DFT results

PET-MAD-S 1.6 (machine-learned potential) run on tetragonal ordered Zr0.5Ti0.5N(110) slab (P4/mmm, #123), 8.9 Å thick layer finished: surface energy = 1.3 J/m²
MACE-MPA-0+D3(BJ) (machine-learned potential) run on WZ InAs(11-20) slab, 8.7 Å thick layer finished: surface energy = 0.6 J/m² [lab value: InAs (F-43m): surface energy = 0.43 J/m² (single crystal, (110) face, indentation)]
DFT-PBE run on orthorhombic InCa2N(001) slab (Cmcm, #63), 10.0 Å thick layer finished: surface energy = 0.6 J/m²
SevenNet-0 (machine-learned potential) run on monoclinic Cd2Au3(001) slab (C2/m, #12), 14.2 Å thick layer finished: surface energy = 0.5 J/m²